1. YInN$_2$ (space group P2$_1$/m), biaxially strained by +3% in the (010) plane: r²SCAN (remark: doubtful) E(ε) − E(0) 22.13 meV per atom
2. Zn2SnSiO6 (space group R3): MACE-MPA-0 (machine-learned potential) (remark: without LO-TO splitting) highest optical phonon frequency at Γ 659 cm^-1
3. ScInAl$_2$O$_6$ (space group Cm): GGA-PBE (remark: doubtful) hole effective mass (harmonic mean over directions) 3.558 m_e
4. Hf$_5$Al$_2$C$_3$ (space group R$\bar{3}$m): rSCAN (remark: doubtful: it includes the strain energy of another functional's geometry) enthalpy of formation -0.92 eV per atom